First-principles data

(0001) surface of β-Si$_3$N$_4$ terminated by OH (6.0 nm⁻²) and NH (6.0 nm⁻²), etch step (*N)SiF3 + HF(g) + HF(g) → *NH + HF(g) + SiF4(g) (HF breaking the last Si-N back bond, with a second HF as the proton's relay; once the site has reacted with 2 HF), 1.50 nm² slab model | transition-state theory on RPBE//r2SCAN+rVV10 (remark: r2SCAN+rVV10 missed its lab check on barriers; the surface is metastable, as it has a lower form) | log10 of the rate constant of crossing the barrier in s⁻¹ (from the adsorbed state, 25 °C) -14.7 | log10 of the rate constant of crossing the barrier in s⁻¹ (from the adsorbed state, 250 °C) -3.4 | log10 of the rate constant of crossing the barrier in s⁻¹ (from the adsorbed state, 600 °C) 2.7